Computed values

Calculations on ordered In0.75Al0.25Sb (space group Pmm2, orthorhombic) (ε_biax = +1.5% in the (100) plane) with SevenNet-0 (machine-learned potential) yield an atomic volume of 35.4 Å³/atom.

With HSE06@PBE, we obtain for Ge2Si (space group C2/m, monoclinic) (ε_biax = +1% in the (010) plane) a calculated lowest direct bandgap of 0.831 eV.

With GGA-PBEsol, we obtain for erbium titanium carbide (ErTiC4) (space group Pmmm, orthorhombic) (lattice parameters set to ErHfC4 values) a density of states within about 0.2 eV of the Fermi energy of 0.951 states/eV per atom, a spin polarization ratio near the Fermi energy of -69.44 % and a largest atomic spin magnetic moment of 2.357 μB.

Calculations on gold copper chloride (AuCuCl2) (space group P4/mmm, tetragonal) (lattice parameters set to AgCuCl2 values) with GGA-PBE yield an average nearest-neighbor distance of 2.704 Å and an Au-site bond length averaged over the 6 nearest neighbours of 2.707 Å.

With PET-OMat-S (machine-learned potential), we obtain for CuAu-ordered In0.5Ga0.5Sb (space group P-4m2, tetragonal) an atomic volume of 33.2 Å³/atom.

With GGA-PBEsol, we obtain for Ge2PbC3 (space group P3m1, trigonal) (uniaxially strained by -0.75% along [0001]) a density of states within about 0.2 eV of the Fermi energy of 0.159 states/eV per atom, a strain energy of 0.780 meV/atom and a uniaxial stress (+ tensile, − compressive) of -2.031 GPa.

With GGA-PBEsol, we obtain for manganese(II) telluride (MnTe) (space group P6_3/mmc, hexagonal) (+2.25% shear deformation between [11-20] and [0001]) an average electron speed at the Fermi level of 3.430 10⁵ m/s, a largest atomic spin magnetic moment of 3.743 μB, a strain energy of 1.066 meV/atom and a shearing stress of 0.721 GPa. Experiment gives unstrained MnTe (NiAs type, P63/mmc) an ordered moment of 5 μB (for Mn).

With r2SCAN+D4, we obtain for magnesium cadmium zinc sulfide (MgCd2ZnS4) (space group Pm, monoclinic) a polycrystalline transverse sound velocity of 2.257 km/s and an elastic-constant Debye temperature T_D of 266.2 K.

Calculations on In4Ga4As7Sb (space group Amm2, orthorhombic) with GGA-PBEsol yield a formation energy from the elements of -0.20 eV atom⁻¹.

With HSE06@PBE, we obtain for CdSnSi2O7 (space group C2, monoclinic) a calculated lowest direct bandgap of 4.841 eV.

With vdW-DF-cx, we obtain for CaCl2-type calcium dibromide (ε_biax = +1.2% in the (100) plane) (remark: without LO-TO splitting) a maximum zone-center phonon frequency (no LO-TO splitting) of 207 cm^-1.

Calculations on intermetallic Ag3CuAl8 (space group C222, orthorhombic) with GGA-PBE yield an atomic volume of 17.2 Å³/atom.

Calculations on intermetallic Ni2CoPd (space group P4/mmm, tetragonal) with GGA-PBE (remark: without LO-TO splitting) yield a maximum zone-center phonon frequency (no LO-TO splitting) of 262 cm^-1.

With GGA-PBE, we obtain for intermetallic AuAg9In2 (space group Cmmm, orthorhombic) (under an applied pressure of 6 GPa) a density of states within about 0.4 eV of the Fermi energy of 0.288 states/eV per atom.

Calculations on zinc silicon nitride (ZnSiN2) (space group R3m, rhombohedral) (ε_biax = +1.5% in the (0001) plane) with GGA-PBEsol yield a strain energy of 5.394 meV/atom and an average of the two in-plane principal stresses (tension taken as positive) of 5.881 GPa.

Calculations on CaAgAs (space group P63/mmc) with LDA yield an arithmetic mean of the Voigt and Reuss shear moduli of 36.21 GPa, an isotropic Young's modulus in the Voigt–Reuss–Hill (VRH) scheme of 92.24 GPa, a C11 of 160.3 GPa, a C12 of 79.46 GPa, a C13 of 32.76 GPa and a C33 of 72.49 GPa.

Calculations on Na2BaMgP2O8 (space group P-3) (-2.25% biaxial strain in the (0001) plane, other dimensions held) with GGA-PBE (remark: without LO-TO splitting) yield a maximum zone-center phonon frequency (no LO-TO splitting) of 1086 cm^-1.

With HSE06@PBE, we obtain for Cd2ZnTe3 (space group I-4m2) (at 2 GPa) a calculated VBM–CBM gap of 1.78 eV.

Calculations on BiSbSe3 (space group C2, monoclinic) with WC (remark: doubtful: the gap is so narrow that the bands may be inverted) yield a harmonic mean of the directional hole effective masses of 0.514 m_0.

With rSCAN, we obtain for silver palladium hydride (Ag2PdH2) (space group I4/mmm, tetragonal) a density of states within about 0.2 eV of the Fermi energy of 0.160 states/eV per atom.

Calculations on hexagonal vanadium diboride with RPBE yield a density of states within about 0.2 eV of the Fermi energy of 0.404 states/eV per atom and an average electron speed at the Fermi level of 4.924 10⁵ m/s.

With CHGNet 0.3.0 (machine-learned potential), we obtain for perovskite rubidium manganese trifluoride an atomic volume of 15.9 Å³/atom.

With PET-MAD-S 1.6 (machine-learned potential), we obtain for ordered Mg0.5Zn0.5O (space group P3m1, trigonal) an atomic volume of 11.8 Å³/atom.

Calculations on Mg2SSe (space group P-4m2) with LDA (remark: without LO-TO splitting) yield a maximum zone-center phonon frequency (no LO-TO splitting) of 333 cm^-1.